DFT results

a (100)-oriented Nb6PdAu surface (#200) was studied in r2SCAN, where its surface energy σ equals 2.4 J/m². Within r2SCAN+rVV10, a (021)-oriented Cs6TaO4 surface (#20) (remark: perhaps lowered by a distortion) is found to have a surface energy σ of 0.1 J/m². a (10-12)-oriented LiBaP surface (#187) was studied in r2SCAN (remark: may be polar), where its surface energy σ equals 0.7 J/m². a (20-1)-oriented La5ThNbO12 surface (#1) was studied in r2SCAN, where its surface energy σ equals 0.8 J/m². Within r2SCAN, a (211)-oriented Y2RuIr surface (#123) is found to have a surface energy σ of 1.8 J/m². Within r2SCAN, a (112)-oriented CsBa2Sr2Ca2H5S4 surface (#139) is found to have a surface energy σ of 0.6 J/m². a (101)-oriented TiTaFe4Al2 surface (#123) was studied in r2SCAN, where its surface energy σ equals 2.6 J/m². a (123)-oriented TiSn6O8 surface (#82) was studied in r2SCAN+rVV10, where its surface energy σ equals 0.6 J/m². Within r2SCAN, a (01-12)-oriented ScAlO3 surface (#161) is found to have a surface energy σ of 1.6 J/m². The (210) surface of cubic BAs (F-43m) was studied in r2SCAN (remark: may be polar), where its surface energy σ equals 1.8 J/m². Within r2SCAN, the (0001) surface of Ti2PSe2 (P63/mmc) (another cut) is found to have a surface energy σ of 0.1 J/m². Within r2SCAN, a (0001)-oriented KInB2N2 surface (#194) is found to have a surface energy σ of 0.0 J/m². The (201) surface of ZrNbNi6 (Cmmm) (no spin) was studied in PBEsol, where its surface energy σ equals 2.6 J/m². a (114)-oriented Tb3Ni4P4 surface (#71) (treated as non-magnetic) was studied in r2SCAN, where its surface energy σ equals 1.5 J/m². Within r2SCAN, a (001)-oriented CaLa2Ga surface (#123) is found to have a surface energy σ of 0.7 J/m². Within r2SCAN+U, a (100)-oriented Ba2FeTaO6 surface (#225) is found to have a surface energy σ of 1.2 J/m².